Simulation summary

ZrHfSrBaO$_{6}$ (C2/c, No. 15) by DFT (LDA) (remark: doubtful: it includes the strain energy of another functional's geometry) -> energy of mixing from BaSrHf2O6 and BaSrZr2O6 in the Cmcm structure 0.319 meV/atom
Zr$_{3}$HfSr$_{2}$Ba$_{2}$O$_{12}$ (P$\bar{1}$, No. 2) by DFT-PBE -> energy of mixing from BaSrHf2O6 and BaSrZr2O6 in the Cmcm structure 0.229 meV/atom